Simulation summary

r2SCAN meta-GGA predicts that Lu2Pd [I4/mmm] has an energy of formation of -0.58 eV per atom.
DFT (PBE) gives BaLa4Y5 [P-6m2] an energy of formation of 0.04 eV per atom.
r2SCAN meta-GGA predicts that Ca2Ru2Al [Cmce] has an energy of formation of -0.19 eV per atom.
HSE06+D3 gives Li2PdCl6 [R-3] an energy of formation of -1.21 eV per atom.
r2SCAN meta-GGA predicts that PrFeSi [P4/nmm] has an energy of formation of -0.47 eV per atom.
r²SCAN+rVV10 gives TlScTe2 [P-3m1] an energy of formation of -1.06 eV per atom.
r2SCAN meta-GGA predicts that BaAl2 [Imma] has an energy of formation of -0.29 eV per atom.
r²SCAN+rVV10 predicts that CuInSiTe4 [I-4] has an energy of formation of -0.22 eV per atom.